r2SCAN+U predicts that BiFe10O16 (C2/m) has a largest atomic moment of 3.96 μB, a magnetisation of 1.07 T and a lead of parallel spins over the best other order of -123 meV per magnetic atom.
r2SCAN+rVV10 gives FeCrTe5 (Cmcm) (remark: the magnetic order is undecided) a largest atomic moment of 3.23 μB, a magnetisation of 0.00 T, a size of the spin polarisation at Fermi level of 0.00 % and a lead of parallel spins over the best other order of -4 meV per magnetic atom.